[HSE06-D3(BJ)//r2SCAN+rVV10 with a ωB97M-V cluster correction] 2×1-reconstructed Ge(001), otherwise H-terminated, reaction Si2H5* + H* → SiH2* + SiH4(g) (elimination from an adsorbed fragment; the group's SiH3 leaves with the other site's H, and its Si atom bonds to that site) at the two atoms of one dimer (Ge-Si2H5 and Ge-H), 2.56 nm² supercell (remark: not checked against measurements): reaction energy (to the separated products) = 1.29 eV, reaction energy (to the adsorbed products, before desorption) = 0.96 eV, desorption energy of the gaseous product = 0.33 eV
[r²SCAN] α-GaN, S-for-N substitution adjacent to a Mn-for-Ga substitution, charge +1, Cs symmetry, local vibrational mode: the 2nd highest of 3, in a phonon gap: share of the mode's kinetic energy (on the defect's S) = 0.75, share of the mode's kinetic energy (on a Ga 2.25 Å from the defect's S) = 0.07, share of the mode's kinetic energy (on a Ga 2.24 Å from the defect's S, the higher in share of 2 such) = 0.07, share of the mode's kinetic energy (on a Ga 2.24 Å from the defect's S, the lower in share of 2 such) = 0.06, angle of the motion from the c axis (for the defect's S) = 67 degrees
[r2SCAN on HSE06 geometries] HfZrO4 (space group No. 7), vacant O site adjacent to a W-for-Hf substitution, polar orthorhombic phase, Hf and Zr in alternate (001) planes, charge +3, spin 1/2, on the O site with 2 Hf and 2 Zr at a mean 2.19 Å, about C1 symmetry, nucleus: O with 1 W at 1.81 Å, 1 Hf at 2.38 Å and 1 Zr at 2.40 Å, 1.81 Å from the atom with the most spin (remark: the sign means little, as η is near 1): quadrupole coupling eQVzz/h of ¹⁷O = -1.05 MHz
[LAK on r2SCAN geometries] amorphous oxide with a metal composition of In:Ga:Zn = 4:1:1, O atom (bonded to 3 In; 2.80 Å from the defect) at an O vacancy (charge 0; the missing O was bonded to 4 In; nearest metals In at 2.0 Å, In at 2.1 Å, In at 2.5 Å, In at 2.7 Å and Ga at 3.4 Å) (remark: such values missed their lab check; a learned potential made the glass): quadrupole coupling C_Q of ¹⁷O = 4.81 MHz